When MgZn₄S₄O [Imm2] is calculated with DFT-r2SCAN, the me* is 0.23 m_e.
We ran DFT-PBEsol on Cd₄Mg₃HgS₄Se₄ [P3m1] and found that its me* is 0.13 m_e.
When a 2D sheet of InSbSeTe₂ [R3m] (2 layers thick) is calculated with r²SCAN+D3(BJ), the me* is 0.30 m_e.
When ordered Zn₀.₇₅Cd₀.₂₅O [P4̄3m] is calculated with vdW-DF, the me* is 0.11 m_e.
When LaYO₂I₂ [Imma] is calculated with r²SCAN+rVV10 (remark: doubtful), the me* is 1.21 m_e.
When HfSnGeSi₃N₈ [Pm] is calculated with GLLB-SC, the me* is 0.40 m_e.
We ran r²SCAN+rVV10 on a 2D sheet of hexagonal MoTe₂ (4 layers thick) and found that its me* is 0.53 m_e.
We ran r²SCAN+D3(BJ) on a 2D sheet of 4H-GaSe (1L) and found that its me* is 0.17 m_e.
We ran DFT-PBE on Al4P2AsSb [R3m] and found that its me* is 0.35 m_e.
When Na₄Mg₄Sb₃P [Cm] is calculated with AM05, the me* is 0.11 m_e.
We ran SCAN on Hf2ZrSn3N8 [C2/m] and found that its me* is 0.17 m_e.
When a sheet of 3R-WS2 [R3m] (3 layers) is calculated with DFT (LDA), the me* is 0.62 m_e.